{"formula": "La₂CoRhSi₆ (lanthanum cobalt rhodium silicide)", "sg": "Amm2, No. 38", "xc": "r²SCAN", "average distance between Rh and its 5 nearest neighbours [Å]": 2.401}